{"compound": "reaction 2 Ni(dmap)2(g) + 13 AlH(CH3)2(g) → Ni2Al3(s) + 4 Al(dmap)(CH3)2(g) + 6 Al(CH3)3(g) + 13/2 H2(g)", "system": "dmap: 1-dimethylamino-2-propoxide", "method": "r2SCAN+rVV10//rev-vdW-DF2", "remark": "this method missed its lab check, putting depositions too far uphill", "electronic contribution to the reaction energy [eV]": -18.02, "Gibbs free energy of reaction at 200 °C and 1 bar partial pressure of each gas [eV]": -16.97, "Gibbs free energy of reaction at 300 °C and 1 bar partial pressure of each gas [eV]": -16.83, "Gibbs free energy of reaction at 400 °C and 1 bar partial pressure of each gas [eV]": -16.69}